## Ti5Re3 (space group Pmm2)
GGA-PBEsol results
θD^el: 368.2 K

## MgSc5N6 (space group C2/m, no. 12)
GGA-PBEsol results
θD^el: 839.7 K

## Hf2V2C3 (space group C2/m)
GGA-PBEsol results
θD^el: 562.9 K

## SbNO (space group Cc, no. 9)
r²SCAN results
θD^el: 196.3 K

## ZrTiNi2Ge2 (space group P-4m2, no. 115)
GGA-PBEsol results
θD^el: 464.8 K

## FeCo3N4 (space group P-43m, no. 215)
PET-OMat-S (machine-learned potential) results
θD^el: 399.7 K

## KLiCdO2 (space group C2/m, no. 12)
SevenNet-l3i5 (machine-learned potential) results
θD^el: 291.3 K

## Ti2CrCo (space group Fm-3m)
GGA-PBEsol results
θD^el: 462.1 K

## Cs4Rb4Te3Se (space group I4mm)
r²SCAN results
θD^el: 104.7 K

## Ga2AlN2P (space group Imm2)
GGA-PBEsol results
θD^el: 574.0 K

## Zr6Ga2P (space group P-62m)
HSE results
θD^el: 417.4 K

## Na2AuCoO4 (space group Amm2, no. 38)
GGA-PBEsol results
remark: not the ground state
θD^el: 251.6 K

## Ba4PdAu (space group C2/c, no. 15)
GGA-PBEsol results
θD^el: 113.7 K

## Ga6N2As3Sb (space group Pmm2, no. 25)
PET-OMat-S (machine-learned potential) results
θD^el: 342.3 K

## CrPdPt3 (space group Cm, no. 8)
PET-OMat-S (machine-learned potential) results
θD^el: 295.2 K

## ordered Hf0.75Ti0.25Au (space group Fmm2, no. 42)
MACE-MPA-0 (machine-learned potential) results
θD^el: 155.2 K